Calculated properties

## BeSnSb2, (110) film, about 11 Å thick (on the ordered crystal's own axes)
v2-sregTM results
work function Φ: 4.7 eV

## monoclinic H6NC2OCl in P21/m, Si(N), substituted fraction x = 1/4
HSE06+D3(BJ) results
calculated occupied-unoccupied gap: 2.505 eV
total spin moment ms of the cell: 1 Bohr magnetons
highest spin moment of any atom: 0.239 Bohr magnetons

## β-Al2TiO5 in Cmcm, Ge substituting for O (next to 3 Al and 1 Ti), 1 in 30
rev-vdW-DF2+U results
calculated max. energy gap near EF: 2.046 eV
calculated occupied-unoccupied gap: 1.339 eV

## ramsdellite-type TiO2
HISS results
calculated max. energy gap near EF: 4.905 eV
calculated occupied-unoccupied gap: 4.905 eV
expt.: TiO2 (TiO2(B)): band gap = 3.0 eV (n-type)

## monoclinic TiZrN in C2/m, (010) facet, film 4.7 angstroms in thickness
r²SCAN+rVV10 results
density of electronic states g(E) within roughly 0.2 eV on either side of the Fermi level: 0.748 states/eV per atom

## MgS2C2O6F6 in R-3, sheet, 1 layer
SevenNet-l3i5+D3(BJ) (machine-learned potential) results
E_f: -1.7 eV/atom

## tetragonal Al2Au4Mn in I4/mmm
PBEsol results
unit-cell edge length a: 5.807 Å
unit-cell parameter c: 7.022 Å

## orthorhombic Ti3PN in Cmcm, (110) facet, film 12.1 angstroms in thickness
PBEsol results
work function Φ: 3.7 eV